DFT results

1. tetragonal CuAlSe2(110)/tetragonal ZnGeP2(110) heterointerface: r2SCAN+rVV10 (remark: not checked against measurements) valence band offset ΔEv (positive if lower in ZnGeP2) 0.06 eV, conduction band offset ΔEc (positive if lower in ZnGeP2) 0.18 eV
2. tetragonal ZrO2(100)/SiC(110) (F-43m) heterointerface: r2SCAN+rVV10 with HSE06 band edges valence band offset ΔEv (positive if lower in SiC) -3.39 eV, conduction band offset ΔEc (positive if lower in SiC) 0.08 eV [experiment: the interface of SiC with ZrO2: conduction band offset 1.6 eV (ZrO2's edge is the higher, film, SiC is 4H polytype)]
3. orthorhombic Al4CO4(010)/tetragonal Si3Ge(210) [diamond structure (310)] heterointerface: r2SCAN+rVV10 with HSE06 band edges valence band offset ΔEv (positive if lower in Si3Ge) -3.51 eV, conduction band offset ΔEc (positive if lower in Si3Ge) 0.87 eV
4. cubic InP(100)/tetragonal AlInAs2(001) [zincblende (100)] heterointerface, fit 4: r2SCAN+rVV10 with HSE06 band edges (remark: not checked against measurements) valence band offset ΔEv (positive if lower in AlInAs2) -0.24 eV, conduction band offset ΔEc (positive if lower in AlInAs2) -0.25 eV
5. cubic Li3Sb(111)/tetragonal TeO2(100) heterointerface: r2SCAN+rVV10 with HSE06 band edges valence band offset ΔEv (positive if lower in TeO2) 3.22 eV, conduction band offset ΔEc (positive if lower in TeO2) 0.12 eV
6. SnSe(010) (Cmcm)/cubic BaF2(110) heterointerface: r2SCAN+rVV10 with HSE06 band edges valence band offset ΔEv (positive if lower in BaF2) 4.69 eV, conduction band offset ΔEc (positive if lower in BaF2) -3.65 eV
7. tetragonal CdSnP2(100)/tetragonal CuAlTe2(001) heterointerface, fit 2: HSE06 (remark: not checked against measurements) valence band offset ΔEv (positive if lower in CuAlTe2) -0.75 eV, conduction band offset ΔEc (positive if lower in CuAlTe2) -1.65 eV
8. P21/c PrCuS2(001) on P-3m1 SrZn2As2(0001): r2SCAN+rVV10 with HSE06 band edges (remark: 4f levels left out) valence band offset ΔEv (positive if lower in SrZn2As2) -0.93 eV, conduction band offset ΔEc (positive if lower in SrZn2As2) 0.04 eV
9. orthorhombic InI(111)/tetragonal BaTiO3(110) heterointerface: r2SCAN+rVV10 with HSE06 band edges valence band offset ΔEv (positive if lower in BaTiO3) 2.96 eV, conduction band offset ΔEc (positive if lower in BaTiO3) 1.09 eV
10. monoclinic SrAl4O7(100)/monoclinic HfSe3(001) heterointerface: r2SCAN+rVV10 with HSE06 band edges valence band offset ΔEv (positive if lower in HfSe3) -0.84 eV, conduction band offset ΔEc (positive if lower in HfSe3) 3.92 eV
11. I-42d AgGaTe2(110) on I-42d AgInSe2(110): r2SCAN+rVV10 (remark: not checked against measurements) valence band offset ΔEv (positive if lower in AgInSe2) 0.49 eV, conduction band offset ΔEc (positive if lower in AgInSe2) 0.77 eV
12. cubic InAs(110)/tetragonal CuAlTe2(110) heterointerface, fit 3: r2SCAN+rVV10 with dielectric-dependent hybrid r2SCAN band edges (remark: this method missed its lab check) valence band offset ΔEv (positive if lower in CuAlTe2) 0.10 eV, conduction band offset ΔEc (positive if lower in CuAlTe2) -1.85 eV
13. tetragonal ZnSnP2(100)/tetragonal Si3Ge(110) [diamond structure (100)] heterointerface: r2SCAN+rVV10 (remark: not checked against measurements) valence band offset ΔEv (positive if lower in Si3Ge) -0.64 eV, conduction band offset ΔEc (positive if lower in Si3Ge) 0.19 eV
14. tetragonal CaMoO4(001)/tetragonal ZnP2(001) heterointerface: r2SCAN+rVV10 with HSE06 band edges valence band offset ΔEv (positive if lower in ZnP2) -3.68 eV, conduction band offset ΔEc (positive if lower in ZnP2) -0.98 eV
15. monoclinic LuNbO4(110)/hexagonal Na3P(10-11) heterointerface: r2SCAN+rVV10 with HSE06 band edges valence band offset ΔEv (positive if lower in Na3P) -3.44 eV, conduction band offset ΔEc (positive if lower in Na3P) 0.61 eV
16. I4/mmm SnF4(001) on Pnma PbBi2S4(001): r2SCAN+rVV10 with HSE06 band edges valence band offset ΔEv (positive if lower in PbBi2S4) -5.18 eV
17. Imma Zn2SnO4(001) [spinel (100)] on I4/mmm BaO2(001): r2SCAN+rVV10 with HSE06 band edges valence band offset ΔEv (positive if lower in BaO2) -0.45 eV, conduction band offset ΔEc (positive if lower in BaO2) -1.49 eV
18. Pnma PbCl2(001) on Pnma GeSe(100): r2SCAN+rVV10 with HSE06 band edges valence band offset ΔEv (positive if lower in GeSe) -2.35 eV
19. cubic AlP(100)/tetragonal ZnSnP2(100) heterointerface, fit 3: r2SCAN+rVV10 with dielectric-dependent hybrid r2SCAN band edges (remark: not checked against measurements) valence band offset ΔEv (positive if lower in ZnSnP2) -0.89 eV, conduction band offset ΔEc (positive if lower in ZnSnP2) -0.12 eV
20. cubic NaCl(100)/cubic AlAs(100) heterointerface: r2SCAN+rVV10 with HSE06 band edges valence band offset ΔEv (positive if lower in AlAs) -4.18 eV, conduction band offset ΔEc (positive if lower in AlAs) 0.52 eV
21. hexagonal WSe2(0001)/tetragonal CuBS2(110) heterointerface: r2SCAN+rVV10 with HSE06 band edges valence band offset ΔEv (positive if lower in CuBS2) 1.06 eV, conduction band offset ΔEc (positive if lower in CuBS2) -0.26 eV
22. Ibam Ba2ZnAs2(110) on P42/mnm MgF2(110): r2SCAN+rVV10 with HSE06 band edges valence band offset ΔEv (positive if lower in MgF2) 8.09 eV, conduction band offset ΔEc (positive if lower in MgF2) -0.43 eV
23. Pnma SrH2(001) on P-6c2 BaTiSi3O9(0001): r2SCAN+rVV10 with HSE06 band edges valence band offset ΔEv (positive if lower in BaTiSi3O9) 2.16 eV, conduction band offset ΔEc (positive if lower in BaTiSi3O9) 1.30 eV
24. P63/mmc MoS2(0001) on I-42d AgAlSe2(103): r2SCAN+rVV10 with HSE06 band edges valence band offset ΔEv (positive if lower in AgAlSe2) 0.60 eV, conduction band offset ΔEc (positive if lower in AgAlSe2) -0.26 eV
25. tetragonal BaSe3(001)/orthorhombic GeAsSe(001) heterointerface: r2SCAN+rVV10 with HSE06 band edges valence band offset ΔEv (positive if lower in GeAsSe) -0.46 eV, conduction band offset ΔEc (positive if lower in GeAsSe) -0.88 eV
26. tetragonal CdSnP2(101)/tetragonal CuInSe2(101) heterointerface, fit 2: r2SCAN+rVV10 (remark: this method missed its lab check) valence band offset ΔEv (positive if lower in CuInSe2) -0.03 eV, conduction band offset ΔEc (positive if lower in CuInSe2) 0.79 eV
27. tetragonal AlGaAs2(001) [zincblende (100)]/tetragonal MgF2(100) heterointerface: r2SCAN+rVV10 with HSE06 band edges valence band offset ΔEv (positive if lower in MgF2) 6.58 eV, conduction band offset ΔEc (positive if lower in MgF2) -1.30 eV
28. cubic SrF2(111)/tetragonal Th2N2Te(101) heterointerface: r2SCAN+rVV10 with HSE06 band edges valence band offset ΔEv (positive if lower in Th2N2Te) -6.50 eV, conduction band offset ΔEc (positive if lower in Th2N2Te) 0.53 eV
29. tetragonal InGaAs2(001) [zincblende (100)]/tetragonal SnO(001) heterointerface: r2SCAN+rVV10 with HSE06 band edges valence band offset ΔEv (positive if lower in SnO) 0.04 eV, conduction band offset ΔEc (positive if lower in SnO) 0.35 eV
30. Fd-3m La2Zr2O7(110) on P21/c As2Se3(010): r2SCAN+rVV10 with HSE06 band edges valence band offset ΔEv (positive if lower in As2Se3) -1.12 eV, conduction band offset ΔEc (positive if lower in As2Se3) 2.46 eV
31. cubic Cu3TaTe4(100)/tetragonal LaSF(001) heterointerface: r2SCAN+rVV10 with HSE06 band edges valence band offset ΔEv (positive if lower in LaSF) 1.67 eV, conduction band offset ΔEc (positive if lower in LaSF) 0.95 eV
32. cubic GaAs(100)/tetragonal InGaP2(001) [zincblende (100)] heterointerface, fit 4: HSE06 (remark: not checked against measurements) valence band offset ΔEv (positive if lower in InGaP2) 0.37 eV, conduction band offset ΔEc (positive if lower in InGaP2) -0.09 eV [experiment: the interface of Ga0.5In0.5P with GaAs: valence band offset 262 meV (GaAs's edge is the higher, film, lattice-matched, from band gap difference of 483 meV minus measured conduction band offset, infrared intersubband absorption); the interface of GaAs with In0.5Ga0.5P: conduction band offset 0.19 eV (In0.5Ga0.5P's edge is the higher)]